Rb2Mn3SnAs4 (#8) (transition: Néel) was studied in PBE force theorem, where its Curie-Weiss temperature by the force theorem equals -1565 K.

Sr2CoIrO6 (#12) (transition: Curie) was studied in PBE force theorem, where its Curie-Weiss temperature by the force theorem equals -424 K.

Within PBE force theorem, Li3Mn2BeP3 (Cm) (transition: Curie) is found to have a Curie-Weiss temperature by the force theorem of -2582 K.

Within PBE force theorem, NbCo4Pt5 (#47) (transition: Curie) is found to have a Curie-Weiss temperature by the force theorem of 978 K, a magnon bandwidth by the force theorem of 586 meV and a spin-wave stiffness by the force theorem of 494 meV Å².